We ran HSE06 ΔSCF on r²SCAN geometries on zirconium replacing magnesium in periclase (magnesia) (charge +2, atom: Mg with 6 O at 2.04 to 2.17 Å, 3.1 Å from the defect) (remark: such values missed their lab check, which had only other elements; the frozen core may make Mg's shifts 10 to 20% too large) and found that its ΔEB(Mg 2p) relative to the perfect crystal is 0.90 eV. We ran r²SCAN ΔSCF on arsenic replacing silicon neighboring magnesium replacing silicon in α-quartz silicon dioxide in #154 (charge -1, atom: Mg with 4 O at 1.86 to 1.99 Å, part of the defect) (remark: such values missed their lab check, which had only other elements; the frozen core may make Mg's shifts 10 to 20% too large) and found that its Mg 2p core-level binding energy shift relative to substitutional Mg on the Si site in charge state -2 is 1.28 eV, its initial-state Mg 2p binding-energy shift with respect to the Mg_Si defect with charge -2 is 1.29 eV and its final-state component of the Mg 2p CLS (vs. Mg_Si with q = -2) is -0.01 eV. We ran PBEsol ΔSCF on r²SCAN geometries on Mg on Zn's site next to Mg on Zn's site in wurtzite ZnO in P63mc (charge 0, atom: Mg with 4 O at 1.96 Å, part of the defect) (remark: such values missed their lab check, which had only other elements; the frozen core may make Mg's shifts 10 to 20% too large) and found that its Mg 2p core-level binding energy shift relative to substitutional Mg on the Zn site in charge state 0 is 0.01 eV. We ran r²SCAN ΔSCF on magnesium replacing hafnium in m-hafnium dioxide (charge 0, atom: Mg with 7 O at 2.03 to 2.33 Å, part of the defect) (remark: such values missed their lab check, which had only other elements; the frozen core may make Mg's shifts 10 to 20% too large) and found that its Mg 2p core-level binding energy shift relative to substitutional Mg on the Hf site in charge state -2 is 0.59 eV, its initial-state Mg 2p binding-energy shift with respect to the Mg_Hf defect with charge -2 is 0.59 eV and its final-state component of the Mg 2p CLS (vs. Mg_Hf with q = -2) is 0.00 eV. We ran r²SCAN ΔSCF on Mg on Zn's site next to interstitial O in InGaZnO4 in P2/m (Ga and Zn ordered in rows, charge +2, atom: Mg with 6 O at 1.92 to 2.39 Å, part of the defect) (remark: such values missed their lab check, which had only other elements; the frozen core may make Mg's shifts 10 to 20% too large) and found that its Mg 2p core-level binding energy shift relative to substitutional Mg on the Zn site in charge state 0 is 1.04 eV, its initial-state Mg 2p binding-energy shift with respect to the Mg_Zn defect with charge 0 is 1.07 eV and its final-state component of the Mg 2p CLS (vs. Mg_Zn with q = 0) is -0.03 eV. When magnesium replacing gallium neighboring the gallium self-interstitial in monoclinic gallia (charge +2, on the Ga site with 4 O at 1.84 to 1.87 Å and the Ga site with 6 O at 1.94 to 2.07 Å, atom: Mg with 6 O at 1.85 to 2.46 Å and 1 Ga at 2.55 Å, part of the defect) is calculated with HSE06 ΔSCF on r²SCAN geometries (remark: such values missed their lab check, which had only other elements; the frozen core may make Mg's shifts 10 to 20% too large), the Mg 2p core-level binding energy shift relative to substitutional Mg on the Ga site in charge state -1 is 1.94 eV.